Simulation summary

| Formula | Case | Method | Remark | Quadrupole coupling C_Q of ¹⁷O [MHz] | Field-gradient asymmetry η |
|---|---|---|---|---|---|
| amorphous InGaZnO4 quenched at 270 K/ps | O atom (bonded to 1 In and 2 Ga; 3.05 Å from the defect) at interstitial H (charge +1; as a hydroxyl; nearest metals Ga at 2.3 Å, Zn at 2.5 Å, Zn at 2.7 Å, In at 2.8 Å and In at 3.5 Å) | r²SCAN | such values missed their lab check; a learned potential made the glass; includes a lasting rearrangement of the glass | 5.56 | 0.12 |